a-SiO2 (4.1 OH/nm²), reaction Mo(CO)6 → Mo(CO)5* + CO at a full inhibitor layer of butanoic acid (bound by nPrCOOH + OH* → C4H7O2* + H2O; 3.4 per nm²), less one molecule per cell,, 1.45 nm² supercell | ωB97M-V//r²SCAN+rVV10 (remark: not checked against measurements; one patch of a glass that a learned potential made; the slab has a lower form) | energy of the transition state with respect to the separated reactants: 0.58 eV | activation barrier from the adsorbed state: 1.31 eV | shift of the transition-state energy by the inhibitor, inhibited less uninhibited surface, each at its best site: 0.36 eV | ΔE, separated reactants → adsorbed products: -0.09 eV | net reaction energy with reactants and products at infinite separation: 0.05 eV
ring ligand loss from adsorbed Ru(cyclo[CH2CHCHCHCHCH]) to give Ru* and cyclo[CH2CHCHCHCHCH]* on the Al termination of RuAl(100) | r²SCAN+rVV10//rev-vdW-DF2 (remark: this method puts whole depositions too far uphill) | reaction energy E_rxn, non-interacting separate adsorbates: 1.20 eV
clean TiN(100) versus NH2/NH-terminated amorphous Si3N4 (4.3 and 4.3 nm⁻², respectively), initial uptake of bis(ethylcyclopentadienyl)ruthenium after the inhibitor CF3COOH (100 Pa; a layer with a one-molecule gap in each cell wherever it stays), precursor partial pressure 10 Pa | transition-state theory on rev-vdW-DF2//r²SCAN+rVV10 (no better than guessing on published processes) (remark: this method missed its lab check on sticking probabilities; first steps on ideal surfaces, not a film's selectivity; one patch of a glass that a learned potential made; the slab has a lower form; this approach missed its lab check on selectivity; uptake on Si3N4 may be too high; uptake on TiN(100) may be too low) | log₁₀ of the uptake selectivity ratio, TiN(100) over Si3N4, at 150 °C: -32.4 | log₁₀ of the uptake selectivity ratio, TiN(100) over Si3N4, at 250 °C: -26.1 | log₁₀ of the uptake selectivity ratio, TiN(100) over Si3N4, at 350 °C: -21.8
single N-for-O substitution in an amorphous oxide with cation composition In:Ga:Zn = 2:1:1, charge 0, with N bonded to Ga at 1.85 Å, Zn at 1.93 Å, In at 2.12 Å | DFT (r2SCAN) (remark: a learned potential made the glass) | Bader charge on that N atom: -1.13 e